MACE-MPA-0 (machine-learned potential) gives the (110) WRu2Zn surface (space group P4/mmm, no. 123) (t_film = 8.6 Å) a surface energy of 2.2 J m-2.

DFT (PBEsol) gives the (100) GdAu2Si2 surface (space group I4/mmm, no. 139) (t_film = 6.3 Å) a mean nearest-neighbor separation of 2.572 angstrom, a film thickness t from the outermost nuclear positions of 4.603 angstrom and a min. internuclear distance of 2.364 angstrom.